Computed values

With BEEF-vdW, we obtain for La$_6$P$_2$SeS$_3$ (space group C2) (remark: doubtful: it includes the strain energy of another functional's geometry) an E$_{mix}$ (ref. La$_3$PSe$_2$ and La$_3$PS$_2$, both Immm) of 2.926 meV per atom.
With vdW-DF-C09, we obtain for La$_6$P$_2$Se$_3$S (space group C2) (remark: doubtful: it includes the strain energy of another functional's geometry) an E$_{mix}$ (ref. La$_3$PSe$_2$ and La$_3$PS$_2$, both Immm) of 3.274 meV per atom.